At the PBEsol on HSE06 geometries level, the complex formed by Ti replacing Al and Zr replacing Al in 2H-AlN (charge +1, spin 1/2, about Cs symmetry, nucleus: Ti with 4 N at 1.94 to 2.07 Å, part of the defect and with the most spin) (remark: not checked against measurements) shows a ⁴⁷Ti quadrupolar coupling constant of -22.9 MHz.

At the HSE06 level, a near-interface Si vacancy at SiO2 on Si(001) (model 3) (site with 4 bonded Si neighbours, 4.9 Å into Si from interface 1) (remark: one site in one model) shows a net magnetic moment (spin only) in charge state +2 of 0.00 μB and a shortest Si···Si separation across the vacancy, charge state +2 of 2.95 Å.

At the DD-RSH-CAM level, Pb replacing Ta in B-O5Ta2 (remark: this charge state isn't settled) shows a shortest Pb–O bond length, q = +1 of 2.07 Å and a Δr(Pb) from the lattice site, q = +1 of 0.13 Å.

At the rev-vdW-DF2 level, the reaction H2* + Cl* → HCl* + H* on Si-terminated PtSi(011) (axes b < a < c) precovered with 6.3 Cl per nm² (A = 1.58 nm²) (remark: this method missed its lab check on clean surfaces' barriers; the layer rearranges into a higher form than its reference, and a lower one may exist) shows a barrier height from the separately adsorbed reactants of 0.77 eV.

At the PBEsol level, polar orthorhombic (Pca21) ZrO2 with Ga on 12.5% of the cation sites and compensating vacancies on 3.12% of the O sites ((111) film at +2% biaxial strain, one quasi-random Zr28Ga4O62 cell, uniform polarization reversal with oxygen crossing the cation planes, through Pbcm) (remark: not checked against measurements; the polar phase is strongly distorted; includes an atom's hop to another site) shows a polarization reversal barrier of 132.7 meV per formula unit, an energy of the switched state referenced to the as-built state, dopants staying on the same sites of 9.7 meV per formula unit and a switched charge density along c divided by two (Ps) of 81.9 μC/cm2.

According to ωB97M-V/SMD//B3LYP-D4, the first intermediate on the reaction profile for Si-Ge bond breaking in water with HF as the etchant (SiGe represented by the SiF3-Ge(GeH3)3 cluster) (3 further explicit waters, etchant at 1 mol/L, associative path; at this point: adduct) has a Wiberg bond index of the Si–Ge bond to the leaving group of 0.86, a partial charge on the central Si from IAO population analysis of 1.74 e and a q_IAO(leaving Ge) of -0.23 e.

At the r²SCAN+rVV10 level, the reaction B(CH3)3(g) → B(CH3)2* + CH3* (dissociative adsorption) at neighbouring atoms of two dimers in one row (bare Si and bare Si) on otherwise H-terminated Si(001)-(2×1) (surface supercell of 2.36 nm²) (remark: not checked against measurements) shows a precursor-state adsorption energy before reaction (negative = bound) of -0.50 eV and an energy of reaction, from isolated reactants to product of -2.29 eV.

According to r²SCAN+rVV10 + harmonic transition-state theory on rescaled r²SCAN geometries and vibrations, interstitial I (I_i) diffusion in Mo (Im-3m, no. 229) (p(HI) = p(H2) = 1 bar, assuming a dilute solution and no compound formation) (remark: not checked against measurements; the small cell strains the interstitial, raising its energy; the small cell strains the saddle, raising its energy) has a common logarithm of the permeability coefficient in atoms per metre per second at 100 °C of -140.5, a common logarithm of the permeability coefficient in atoms per metre per second at 400 °C of -70.7 and a common logarithm of the permeability coefficient in atoms per metre per second at 800 °C of -38.3.